Computed values

With DFT (r2SCAN), we obtain for NiAl (space group Pm$\bar{3}$m) (stretched along [100] with all other stress components relaxed to a constant 8 GPa hydrostatic pressure, stress and strain in excess of their hydrostatic values) a σ$_{true}$ (tension, ε = 1%) of 1.32 GPa, a σ$_{true}$ (tension, ε = 2.5%) of 2.91 GPa, a σ$_{true}$ (tension, ε = 5%) of 4.97 GPa, a σ$_{true}$ (tension, ε = 7.5%) of 6.71 GPa, a σ$_{true}$ (tension, ε = 10%) of 8.09 GPa and a σ$_{true}$ (tension, ε = 12.5%) of 9.20 GPa.
Calculations on the dissociation of adsorbed Si$_2$Cl$_6$ into 2 adsorbed SiCl$_3$ on Si-terminated TiSi(210) (b < c < a setting) with rev-vdW-DF2 (remark: DFT didn't follow the whole path) yield a Si···Si distance in the TS, breaking bond of 2.74 Å, a magnitude of the imaginary frequency at the transition state in the rigid-slab approximation of 68 cm^-1, a net adsorbate charge at the transition state from Bader analysis of -1.00 e and a zero-point vibrational energy correction to the forward reaction barrier of -0.05 eV.
With RPBE, we obtain for Nb segregated to the coincidence interface between Mo(110) and Ru(0001) (A = 1.05 nm² per solute, coincidence lattice of 15:16 surface meshes, azimuthal rotation 24.7°, Ru strained by 3% and 0.9%) (remark: not checked against measurements; an idealized interface, with no sites tried inside the Ru) an E$_{seg}$ at the most favorable segregation site, relative to a substitutional site in bulk Mo (negative if bound) of -0.11 eV.
With DFT (r2SCAN), we obtain for Sn on Al's site at the prismatic stacking fault on (11-20) in AlN (space group P63mc) (with a shift of 1/2[1-101], charge +1) (remark: not checked against measurements) a ΔE$_{seg}$ (site adjacent to the fault plane, nearest position, negative = segregation favored) of -0.079 eV.
With DFT (r2SCAN), we obtain for the complex formed by interstitial O and a substitutional N impurity in Ge (global-minimum configuration found for each charge state) a lowest of the three principal elastic dipole components, charge -1, Fermi level pinned to the VBM (positive = lattice dilation) of -12.8 eV, a middle principal elastic dipole moment at charge -1, Fermi level at VBM (sign convention: positive expands the crystal) of -4.2 eV and a largest principal value of the elastic dipole tensor in charge state -1 with the Fermi level at the VBM (positive for lattice expansion) of 9.1 eV.
With rev-vdW-DF2, we obtain for bilayer α-In$_2$Se$_3$ (tetrahedral sides facing each other) sliding from AcBbA BcCaB to AcBbA CaAbC stacking (biaxial strain of +1%, stacking sequence read from the bottom up, capital letters denote anions) (remark: not checked against measurements; a layer's own planes slip at some shifts, so it may keep its form only by symmetry; sensitive to the choice of valence shells) an interlayer binding energy of 15.72 meV/Å^2 and an ideal interlayer shear strength of 319 MPa.
Calculations on tricarbonyl(cycloheptatriene)molybdenum adsorbed on a full inhibitor layer of butanal (bound by butanal → C4H7O* + ½ H2; 5.6 per nm²), less one molecule per cell, on bare TiN(100) (1.78 nm² cell) with r²SCAN+rVV10 yield a shortest distance from the molecule's C to an inhibitor's H of 2.58 Å, a precursor Mo height above the top non-hydrogen atom of the undisturbed layer of 1.5 Å and an adsorbate net charge from Bader analysis of -0.01 e.
Calculations on a surface Si atom (bonded to 3 Si, and to Cl of the adsorbate; 1.5 Å below the adsorbate-free surface's top heavy atom) beside reacted ZrCl4 (split into Cl3FZr (with F from the slab, on F) and Cl (on Si)) on Si(100)-(2×1):F with F–Si–Si–F dimers (adsorption density 0.85 nm⁻²) with r²SCAN+rVV10 (remark: other products may be lower) yield a minimum bond distance r$_{min}$(Si–Si) of 2.35 Å, a longest Si–Si bond length of 2.41 Å and a substrate–adsorbate bond distance d(Si–Cl) of 2.05 Å.
Calculations on an O atom (bonded to 1 In, 1 Ga and 2 Zn; 2.91 Å from the defect) at an O vacancy holding two H (charge 0; as two H on metals; the missing O was bonded to 2 In and 1 Zn; nearest metals In at 2.1 Å, In at 2.5 Å, Zn at 2.5 Å, Zn at 2.6 Å and Zn at 3.7 Å) in a-InGaZnO$_4$ (low density, 4.75 g/cc) with DFT (r2SCAN) (remark: such values missed their lab check; a learned potential made the glass) yield an oxygen-17 quadrupolar coupling C_Q of 3.01 MHz and an EFG asymmetry parameter η of 0.67.
With hybrid DFT (HSE06), we obtain for vanadium incorporated on the B sublattice in cubic BN (global-minimum configuration found for each charge state) (remark: not checked against measurements) a (0/1-) CTL above the VBM of 5.51 eV, a linear pressure coefficient of ε(0/-1) − E$_{VBM}$ of 8 meV/GPa and a shift per unit pressure of the (0/-1) trap depth measured from the conduction band edge, E$_C$ − E$_T$ of -5 meV/GPa.
Calculations on vapor-phase HI addition to MoO$_2$F$_2$ producing MoO(OH)F$_2$I with transition-state theory with Eckart tunneling on ωB97M-V//ωB97X-D3(BJ) (remark: not checked against measurements; may be far slower at low pressure) yield a log10(k$_∞$/cm³ molecule⁻¹ s⁻¹) at 100 °C of -21.8, a log10(k$_∞$/cm³ molecule⁻¹ s⁻¹) at 200 °C of -20.1, a log10(k$_∞$/cm³ molecule⁻¹ s⁻¹) at 300 °C of -18.9 and a log10(k$_∞$/cm³ molecule⁻¹ s⁻¹) at 400 °C of -18.0.
Calculations on a Ga atom (with a share of the trapped electrons; neighbours O at 1.82, 1.90 and 1.95 Å; nearest metal In at 2.71 Å; 1.67 Å from the defect) at an O vacancy (charge 0; the missing O was bonded to 1 In and 2 Ga; nearest metals In at 1.5 Å, Ga at 1.7 Å, Ga at 2.8 Å, Zn at 3.2 Å and Zn at 3.3 Å) in amorphous indium gallium zinc oxide with an atomic ratio of In:Ga:Zn = 2:1:1 with DFT (r2SCAN) (remark: such values missed their lab check; a learned potential made the glass) yield a ⁷¹Ga C_Q of -16.8 MHz and an EFG asymmetry parameter η of 0.72.
With r²SCAN on r²SCAN+rVV10 geometries, we obtain for the reaction P-O + HCl → P-Cl + H-O of one molecule with one P-O bond in PSG with a 1:8 P:Si atomic ratio (modeled as Si$_{32}$P$_4$O$_{74}$) (for cleavage of one 1.58 Å bond chosen for its low final-state energy, with attack on P bound to 4 O and the leaving O bridging 1 P and 1 Si at 143°) (remark: barely checked against measurements; the glass is a bond-switching model; probably about 0.2 eV too low, to judge by coupled cluster on molecules) an energy of the activated complex relative to the free gas and the bare glass of 2.87 eV and an energy barrier relative to the most stable pre-reaction complex at the bond of 2.74 eV.
With r²SCAN ΔSCF on r²SCAN+rVV10 geometries, we obtain for a surface Hf atom (bonded to 6 O, and to F of the adsorbate; 1.9 Å below the adsorbate-free surface's top heavy atom) beside intact adsorbed CHF3 on hydroxyl-covered monoclinic HfO$_2$($\bar{1}$11) with OH densities of 2.3 nm⁻² (terminal) and 2.3 nm⁻² (bridging) (adsorption density 0.76 nm⁻²) (remark: its lab check passed, but had no case like this; its calibration, in a metal, may not carry over; less sure for a transition metal in a compound) a Hf 4f7/2 BE (vs. E$_{vac}$ of the adsorbate-free surface, one-point calibration to experiment) of 21.57 eV.
With RPBE-D3//r²SCAN+rVV10, we obtain for NH2 adsorbed on amorphous SiO2 with 2.1 OSiMe3 and 2.1 OH per nm² (coverage 0.69 per nm², intact) (remark: not checked against measurements; distant slab atoms move, so it may depend on the cell's size; one small patch, and a learned potential made the glass; the surface is metastable, as it has a lower form; at best metastable, as a reacted form is lower in r2SCAN+rVV10) an adsorption energy, negative when adsorption is favourable of -0.48 eV.
With hybrid DFT (HSE06), we obtain for the complex formed by interstitial H and F incorporated on the O sublattice in theta-Al$_2$O$_3$ (space group C2/m) (global-minimum configuration found for each charge state) (remark: it may have changed its form; a charge isn't stable at this strain; not checked against measurements) a ΔE$_{form}$ (+2% biaxial strain, (001) plane, q = -2, E$_F$ at VBM) of -414 meV.
With B2GP-PLYP-D3(BJ)//ωB97X-D3(BJ), we obtain for gaseous YBr2 (name: yttrium dibromide) (remark: not checked against measurements) an IP_vert of 6.66 eV, a first adiabatic ionization energy of 6.57 eV, a vertical electron affinity (VEA) of 1.45 eV, an adiabatic electron affinity EA_ad of 1.62 eV and a first VDE of the corresponding monoanion of 1.67 eV.
With HSE06 on r²SCAN geometries, we obtain for a Ga atom (with a share of the trapped electrons; neighbours O at 1.86, 1.91 and 1.96 Å; nearest metal In at 3.05 Å; 1.78 Å from the defect) at an O vacancy (charge 0; the missing O was bonded to 1 In and 2 Ga; nearest metals In at 1.7 Å, Ga at 1.8 Å, Ga at 2.5 Å, Ga at 3.3 Å and In at 3.4 Å) in a-InGaO (In:Ga = 2:1) (remark: such values missed their lab check; a learned potential made the glass; includes a lasting rearrangement of the glass) a ⁷¹Ga C_Q of -13.2 MHz and an EFG asymmetry parameter η of 0.59.
Calculations on oxygen vacancy in amorphous mixed Ga–Zn oxide, metal ratio Ga:Zn = 2:1 with HSE06 (relaxed in HSE06) (remark: a learned potential made the glass; not checked against measurements) yield a σ(E$_m$,min) over sites, single vacancy hop, q = +2 of 0.53 eV.
With r²SCAN-D4//ωB97X-D3(BJ), we obtain for the vapor-phase elimination of atomic Br from IrBr(CO) to give Ir(CO) (remark: not checked against measurements) a bond strength (BDE, 0 K) of 3.00 eV.
Calculations on I loss from CBr$_2$I⁺ to give CBr$_2$⁺ in the gas phase with ωB97M-V//ωB97X-D3(BJ) (remark: not checked against measurements) yield an E$_{diss}$ at 0 K of 2.76 eV.
With HSE06-D3(BJ)//r²SCAN+rVV10, we obtain for the reaction Zr* + 4 F* + 2 Sn(acac)2(g) → Zr vacancy + ZrF2(acac)2(g) + 2 SnF(acac)(g) at a top Zr atom (originally bonded to already come out onto the surface, 6.4 Å from its site, and has 6 F) on surface-fluorinated monoclinic ZrO$_2$($\bar{1}$11) (F coverage: 18.0 atoms/nm²) (rebuilt surface structure, A$_{cell}$ = 1.33 nm²) (remark: r2SCAN+rVV10 missed its lab check on which materials etch; the surface has many rebuilt forms, and lower ones may exist; the surface is metastable, as it has a lower form) an energy of the overall reaction per atom removed of 1.58 eV.
Calculations on magnesium- and niobium-codoped wurtzite GaN, with 8.33% and 4.17% of cation sites occupied, respectively (unstressed, one Ga$_{42}$Mg$_4$Nb$_2$N$_{48}$ SQS, uniform polarity inversion across the flat-layer hexagonal state) with DFT (r2SCAN) (remark: not checked against measurements) yield a polarisation switching barrier of 396.3 meV per formula unit, a reaction energy of polarization switching, E$_{final}$ − E$_{initial}$, without dopant rearrangement of 3.6 meV per formula unit and a half the switched polarization along c of 130.1 μC/cm2.
With B2GP-PLYP-D3(BJ)//ωB97X-D3(BJ), we obtain for the gas-phase ion-pair formation e⁻ + HMe-amd → CH3NHC(CH3)NCH2⁺ + H⁻ + e⁻ (parent molecule: N,N'-dimethylacetamidine) (remark: not checked against measurements) a 0 K thermochemical threshold energy of 8.69 eV.
Calculations on the gas-phase reaction In(NHMe)3 → InH(NHMe)2 + HN=CH2 with CCSD(T)//PBE0-D3(BJ) (remark: not checked against measurements) yield a reaction enthalpy at 298 K of 92.7 kJ/mol.
Calculations on gaseous Ru(CO)4(PMe3)⁺ (doublet, cation of: tetracarbonyl(trimethylphosphine)ruthenium) with ωB97X-D3(BJ) yield a shortest central atom–ligand distance d(Ru–C) of 1.943 Å, a longest center-to-ligand Ru–C distance of 1.991 Å, a r(Ru-P) of 2.363 Å, a smallest C–Ru–C bond angle of 91 °, a max. bond angle C-Ru-C of 166 ° and a min ∠C-Ru-P of 88 °.
Calculations on an O atom (bonded to 3 In and 1 Ga; 2.70 Å from the defect) at an O vacancy (charge +2; the missing O was bonded to 3 In and 1 Ga; nearest metals In at 2.2 Å, In at 2.4 Å, Ga at 2.6 Å, In at 2.8 Å and In at 3.8 Å) in amorphous indium gallium zinc oxide with an atomic ratio of In:Ga:Zn = 4:1:1 with HSE06 on r²SCAN geometries (remark: such values missed their lab check; a learned potential made the glass) yield an oxygen-17 quadrupolar coupling C_Q of 3.93 MHz.
With r²SCAN+rVV10, we obtain for the reaction Et2S → C4H9S* + H* (by C-H scission; Et2S = diethyl sulfide) on clean Cu(111) surface (surface cell area 0.88 nm²) a d$_{TS}$(C–H) of the bond cleaved in the reaction of 1.67 Å, a lower limit on the imaginary-mode wavenumber at the TS of 970 cm^-1 and a zero-point energy correction to the transition-state energy relative to the separated reactants of -0.21 eV.
Calculations on the polar Pca2₁ phase of ZrO$_2$ with 6.25 cat.% Ce (coherent with the (001) plane of the polar phase at -3% biaxial strain, in its own most stable orientation, one SQS supercell (Zr$_{30}$Ce$_2$O$_{64}$)) with DFT (r2SCAN) (remark: not checked against measurements) yield an energy referenced to the polar Pca21 film of -59.6 meV per formula unit.
With optB88-vdW//r²SCAN+rVV10, we obtain for the reaction O-H* + HfCp(OMe)3 → O-Hf(C5H5)(OMe)2* + MeOH (HfCp(OMe)3 = (cyclopentadienyl)trimethoxohafnium) on model of the native oxide film on cobalt, wurtzite CoO(0001) with bridging OH at a surface density of 5.7 nm⁻² (surface cell area 1.40 nm²) (remark: not checked against measurements; this method nearly closes the oxide's gap) a reaction energy from the separated reactants to the adsorbed products of -1.85 eV, a ΔE, separated reactants → separated products of -1.07 eV and a by-product desorption energy of 0.78 eV.
With r²SCAN+rVV10, we obtain for an F atom (bonded to Ti; one of 2 alike) of intact adsorbed TiF4 on bare Ir(111) (coverage 0.98 per nm²) a d(F–Ti) of 1.77 Å and a vertical distance above the highest heavy atom of the adsorbate-free surface of 3.2 Å.
Calculations on H adlayer on the Mo(111) surface (supercell area of 1.2 nm²) with rev-vdW-DF2 (remark: at best metastable in rev-vdW-DF2) yield a WF at 23.3 per nm² of 5.55 eV and an average QTAIM (Bader) charge per adsorbate at 23.3 nm⁻² of -0.33 e.